Computed values

Q: What does DFT (PBEsol) give for NiTi7Si8 in Cm?
A: The min. Si–1NN distance is 2.368 Å and the distance from silicon to the furthest atom in its first coordination sphere is 2.777 Å.

Task: estimate the HSE06@PBE result for Ga3YN4 in Pm (fixed InGa3N4 cell).
Answer: calculated lowest direct bandgap 2.940 eV